First-principles data

Formula & Symmetry & System & Theory & Result \\
\hline
Ta2Mo5 & R-3m & (0001) surface, 19.3 Å film & v2-sregTM & WF 4.03 eV \\
Cu$_{3}$AgTiTe$_{4}$ (copper silver titanium telluride) & I222 & - & DFT-HSE06 & calculated band gap E$_{g}$ 1.56 eV \\
Sc2Ni9Ga & P4/mmm & Cu substituting for Ni (site 3 of 4), 1 in 36 & DFT-r2SCAN & unit-cell parameter a 3.655 angstrom; unit-cell edge length c 10.75 angstrom; average distance from the dopant site to its 12 nearest neighbors 2.610 angstrom; ΔV/V (per-atom volumes) 0.205 % \\
Ba-Pt-Ga compound Ba$_{2}$Pt$_{5}$Ga$_{4}$ & Fmmm & neutral Pt vacancy defect (v$_\text{Pt}$) (site 1 of 3), 33-atom cell & DFT-r2SCAN & maximum host-atom displacement Δr$_{max}$ 0.134 angstrom \\